With r²SCAN+rVV10, we obtain for MgRu3V2 [No. 123] a net magnetic moment μ of 0.0 μB/atom. Calculations on Ag3AsS4 [No. 31] with DD-RSH-CAM with spin-orbit coupling yield a calculated bandgap difference (lowest direct − fundamental, DD-RSH-CAM) of 0.04 eV. Calculations on MnTaOF5·4H2O [No. 4] with r²SCAN+U+rVV10 yield an E_f of -2.0 eV atom⁻¹. With r2SCAN meta-GGA, we obtain for Ag4RbSb2 [No. 166] (non-spin-polarized) an E_f of -0.2 eV atom⁻¹. Calculations on eta-carbide-type Co3Mo3N with r²SCAN+rVV10 yield a modulus of rigidity (G) of 111 GPa and an elastic modulus (E) of 293 GPa. With r2SCAN meta-GGA, we obtain for ordered Ta0.5Nb0.5 [No. 65] a mean atomic volume of 18 Å^3/atom. With r²SCAN+U, scaled to measurement, we obtain for ordered Mg0.75Zn0.25O [No. 221] a r²SCAN+U emission energy Eem of Mn²⁺ of 1.75 eV. Calculations on Ba12FeO28Ru3 [No. 1] with r2SCAN meta-GGA yield a ρ of 5.90 g/cc, an E_compound − E_competing phases of 152 meV atom⁻¹ and a cohesive energy of 4.90 eV atom⁻¹. With HSE06 hybrid DFT, we obtain for CdO2Sr [No. 62] a calculated lowest direct bandgap of 2.10 eV. With r²SCAN+rVV10, we obtain for a Na5O4Y(011) slab [No. 71] a χ (semilocal DFT) of -0.23 eV and an E_vac − E_VBM (semilocal DFT) of 2.35 eV. Calculations on Ni13In9 [C2/m] with r2SCAN meta-GGA yield a mean atomic volume of 14 Å^3/atom. Calculations on Pd5PtSi [No. 123] with r2SCAN meta-GGA yield a modulus of rigidity (G) of 60 GPa and an elastic modulus (E) of 164 GPa.